Computed values

gaseous N2H⁺, singlet, cation of: diazenyl radical by ωB97X-D3(BJ) -> Hirshfeld charge on the N atom that bears no H 0.34 e, Hirshfeld charge on the NH group 0.67 e